bare Ni(111), ordered monolayer of the thiol C18H38S (R-SH → RS* + ½ H2, R = octadecyl), 4.81 molecules per nm², 1 per cell
functional: rev-vdW-DF2
count of tail torsion angles in the gauche state: 0 per cell
mean number of adsorbate–substrate bonds: 3 per molecule
average length of the bonds between the molecule's sulfur and surface nickel: 2.24 Å

bare RuAl(110) surface, ordered monolayer of the thiol C11H25NS (R-SH → RS* + ½ H2, R = 11-aminoundecyl), Γ = 5.32 molecules nm⁻², 2/cell
functional: rev-vdW-DF2
remark: r2SCAN+rVV10's magnetism here may be an artefact
count of tail torsion angles in the gauche state: 0 per cell
mean number of adsorbate–substrate bonds: 2 per molecule
average length of the bonds between the molecule's sulfur and surface ruthenium: 2.35 Å

bare monoclinic ZrO2(-111), ordered monolayer of the alcohol C4H10O (R-OH → RO* + H*, R = butyl, H* on a surface anion), 2.25 molecules per nm², 1 per cell
functional: rev-vdW-DF2
count of tail torsion angles in the gauche state: 0 per cell
mean number of adsorbate–substrate bonds: 1 per molecule
adsorbate–surface O–Zr bond length: 2.05 Å

bare TiO2(110) in the rutile structure, ordered monolayer of the phosphonic acid C11H25O4P (R-PO(OH)2 → RPO3H* + H*, R = 11-hydroxyundecyl, H* on a surface anion), Γ = 3.49 molecules nm⁻², 2/cell
functional: rev-vdW-DF2
remark: sensitive to the slab's thickness; protons moved, so the layer isn't quite the equation's product
count of tail torsion angles in the gauche state: 0 per cell
mean number of adsorbate–substrate bonds: 1.5 per molecule
average length of the bonds between the molecule's oxygen and surface titanium: 2.08 Å

bare Pt(111) substrate, ordered monolayer of the carboxylic acid C12H24O2 (R-COOH → RCOO* + ½ H2, R = undecyl), Γ = 4.28 molecules nm⁻², 2/cell
functional: rev-vdW-DF2
count of tail torsion angles in the gauche state: 0 per cell
mean number of adsorbate–substrate bonds: 2 per molecule
average length of the bonds between the molecule's oxygen and surface platinum: 2.12 Å

bare Ir(111) substrate, ordered monolayer of the sulfonic acid C18H38O3S (R-SO3H → RSO3* + ½ H2, R = octadecyl), Γ = 3.93 molecules nm⁻², 1/cell
functional: rev-vdW-DF2
count of tail torsion angles in the gauche state: 0 per cell
mean number of adsorbate–substrate bonds: 2 per molecule
average length of the bonds between the molecule's oxygen and surface iridium: 2.13 Å

bare rutile SnO2(110), ordered monolayer of the amine C12H27N (R-NH2 → RNH2*, R = dodecyl), 4.66 molecules per nm², 2 per cell
functional: rev-vdW-DF2
remark: sensitive to the slab's thickness; not every molecule is bonded to the surface
count of tail torsion angles in the gauche state: 0 per cell
mean number of adsorbate–substrate bonds: 0.5 per molecule
adsorbate–surface N–Sn bond length: 2.26 Å

bare Au(111), ordered monolayer of the amine C12H27N (R-NH2 → RNH2*, R = dodecyl), 3.92 molecules per nm², 2 per cell
functional: rev-vdW-DF2
remark: without the herringbone reconstruction
count of tail torsion angles in the gauche state: 0 per cell
mean number of adsorbate–substrate bonds: 1 per molecule
average length of the bonds between the molecule's nitrogen and surface gold: 2.46 Å

bare Ag(111) substrate, ordered monolayer of the carboxylic acid C13H23F3O2 (R-COOH → RCOO* + ½ H2, R = 12,12,12-trifluorododecyl), Γ = 3.47 molecules nm⁻², 1/cell
functional: rev-vdW-DF2
count of tail torsion angles in the gauche state: 0 per cell
mean number of adsorbate–substrate bonds: 3 per molecule
average length of the bonds between the molecule's oxygen and surface silver: 2.38 Å

bare Rh(111) substrate, ordered monolayer of the carboxylic acid C12H22O2 (R-COOH → RCOO* + ½ H2, R = undec-10-enyl), Γ = 5.36 molecules nm⁻², 1/cell
functional: rev-vdW-DF2
count of tail torsion angles in the gauche state: 0 per cell
mean number of adsorbate–substrate bonds: 2 per molecule
average length of the bonds between the molecule's oxygen and surface rhodium: 2.08 Å